Calculated properties

Task: estimate the r2SCAN with semicore states result for an O atom (bonded to 3 Ga at 1.82 to 2.05 Å) in amorphous In-Ga-O with In:Ga = 1:1 (pristine, quenched model 3) (remark: such values missed their lab check; a learned potential made the glass).
Answer: ¹⁷O C_Q 4.58 MHz

Task: estimate the ωB97M-V//ωB97X-D3(BJ) result for gaseous SnBrI (name: bromoiodotin) (remark: not checked against measurements).
Answer: VIE 9.21 eV, adiabatic IE 9.04 eV and electron affinity (adiabatic) 1.84 eV